We ran LC-ωPBE-D3(BJ)/SMD//B3LYP-D4 on the NH₃-aided reaction of Si(NH₂)₃-NH₂ (SiN cluster model) with liquid water to break the Si-N bond (3 additional explicit water molecules, 1 M etchant, associative pathway, not the lowest path found) (remark: this method missed its lab check; ωB97M-V's Si-N barriers are far below those from measured etch rates) and found that its ΔG‡(25 °C, largest rise from reactants or any earlier minimum) is 66.9 kJ mol⁻¹.
When In-doped 3C-SiC (F-43m) with 3.12% of the C sites substituted (1.5×10²¹ cm⁻³) (neutral dopants arranged periodically, fixed undoped r2SCAN cell, without spin-orbit interaction) is calculated with LAK on r2SCAN geometries (remark: not checked against measurements), the ΔE_VBM (doped − undoped, lowest sublevel, maj. spin) is -0.289 eV, the spectral wt. (lowest VB-edge sublevel, maj. spin) is 80 %, the doping-induced shift of the second-lowest level of the split valence band edge (majority spin) is 1.630 eV and the spectral weight of the second-lowest VBM-derived level (majority spin) is 15 %.
When polar orthorhombic (Pca21) Hf0.5Zr0.5O2 with Sc on 6.25% of the cation sites and compensating vacancies on 1.56% of the O sites ((001) film at +3% biaxial strain, one quasi-random Hf15Zr15Sc2O63 cell, uniform polarization reversal with oxygen crossing the cation planes, through Pbcm) is calculated with PBEsol (remark: not checked against measurements), the ferroelectric switching barrier is 156.6 meV per formula unit, the energy of the polarization-reversed state with respect to the starting state, for a fixed dopant arrangement is 2.9 meV per formula unit and the half of the polarisation reversal 2P_s along the c-axis is 71.3 μC/cm².
We ran r2SCAN+rVV10 on the reaction O-H* + Hf(NMe2)4 → O-Hf(NMe2)3* + HNMe2 (first ligand exchange) on a-InGaZnO₄ with 6.9 OH/nm² (1.16 nm² slab cell) (remark: one patch of a glass that a learned potential made) and found that its d(H–N) at the TS (bond formed) is 1.55 Å, its d(Hf–O) at the TS (bond formed) is 2.23 Å, its TS bond length of the O–H bond that is cleaved is 1.06 Å, its TS bond length of the Hf–N bond that is cleaved is 2.19 Å and its lower-bound estimate of the transition structure's imaginary frequency is 114 1/cm.
When the elementary step CH₃C(CH)C(CH₃)CHO* + * → CH₃C(C)C(CH₃)CHO* + H* on Ru(101̄5) is calculated with harmonic transition-state theory on optB88-vdW//rev-vdW-DF2 (remark: the same calculation in rev-vdW-DF2 missed its lab check on barriers), the log10 kf(200 °C) in s⁻¹ is 12.6, the log10 kf(300 °C) in s⁻¹ is 12.8, the log10 kf(400 °C) in s⁻¹ is 12.9 and the log10 of the site-normalized backward rate constant in s⁻¹ at unit coverages, 300 °C is 5.8.
When an O atom (bonded to 2 Si at 1.60 to 1.75 Å with an angle of 116°; 2.3 Å from the defect's centre; 1.0 Å into the amorphous SiO2 from the interface) at interstitial H (charge -1; 0.6 Å into the amorphous SiO2 from the interface) in a stack of SiO2 on Si(111) is calculated with HSE06 ΔSCF (remark: atoms' shifts narrowly missed their lab check; one small model of the interface), the EB(O 1s, with defect) − EB(O 1s, same atom without defect) is -1.54 eV.
When the gas-phase dissociation NbCl → Nb + Cl is calculated with B2GP-PLYP-D3(BJ)//ωB97X-D3(BJ) (remark: not checked against measurements), the bond dissociation energy D_0 is 4.58 eV.
When a Zn atom (neighbours O at 1.86, 1.87 and 1.89 Å; nearest metal Zn at 3.18 Å; 2.5 Å from the defect) at interstitial H (charge +1; as a hydroxyl; nearest metals Zn at 2.5 Å, In at 2.6 Å, In at 2.7 Å, In at 2.9 Å and In at 3.2 Å) in non-crystalline In–Ga–Zn oxide with [In]:[Ga]:[Zn] = 2:1:1 is calculated with LAK ΔSCF on r2SCAN geometries (remark: not checked against measurements; a learned potential made the glass; without the cell's charged background, about 0.2 eV higher per unit of positive charge), the Zn 2p core-level binding energy shift relative to the Zn average in the defect-free film is 0.09 eV.
When gaseous Ti(iPr)Cl3⁻ (doublet, anion of: trichloro(isopropyl)titanium) is calculated with ωB97X-D3(BJ), the lowest Hirshfeld atomic spin density among the Cl atoms is 0.02 and the highest Hirshfeld atomic spin density on any Cl atom is 0.03.
We ran ωB97M-V//ωB97X-D3(BJ) on the gas-phase ion-pair formation e⁻ + CHClBrI → CHBrI⁺ + Cl⁻ + e⁻ (remark: not checked against measurements) and found that its thermodynamic threshold energy at 0 K is 7.52 eV.
We ran LAK on r2SCAN geometries on an O atom (neighbours Ga at 1.96 Å (which has 5 O), In at 2.07 Å (5 O), In at 2.12 Å (6 O); 3.97 Å from the defect) at an O vacancy (charge 0; the missing O was bonded to 2 Ga and 1 Zn; nearest metals Zn at 1.6 Å, Ga at 1.6 Å, Ga at 1.6 Å, Ga at 3.1 Å and Ga at 3.3 Å) in non-crystalline In–Ga–Zn oxide with [In]:[Ga]:[Zn] = 1:2:1 (remark: such values missed their lab check; a learned potential made the glass) and found that its C_Q (e²qQ/h) of ¹⁷O is 5.01 MHz and its EFG asymmetry parameter η is 0.77.
We ran harmonic free energies on optB88-vdW//rev-vdW-DF2 on an adlayer of atomic H on Si-terminated Mo5Si3(110) (1.01 nm² cell) (remark: not checked against measurements; rough, and ignores reactions) and found that its equilibrium areal density of the adsorbate at 200 °C and a H₂ pressure of 10 Pa is 1.0 per nm², its equilibrium areal density of the adsorbate at 300 °C and a H₂ pressure of 10 Pa is 0.0 per nm² and its equilibrium areal density of the adsorbate at 400 °C and a H₂ pressure of 10 Pa is 0.0 per nm².